Computed values

crystal; system; theory; remark; quadrupole coupling C_Q of ⁶⁷Zn [MHz]
amorphous InGaZnO4 generated with a cooling rate of 270 K/ps; "Zn atom (bonded to 4 O; to 5 O without the defect; 2.36 Å from the defect) at an O vacancy holding one H (charge -1; as H on metal; the missing O was bonded to 1 In and 3 Zn; nearest metals In at 1.6 Å, In at 1.8 Å, Zn at 2.0 Å, Zn at 3.6 Å and In at 3.9 Å)"; HSE06 on r2SCAN geometries; "such values missed their lab check; a learned potential made the glass; metals trap two of the electrons, and in HSE06 such forms are almost never as stable as charge +1; includes a lasting rearrangement of the glass"; 25.7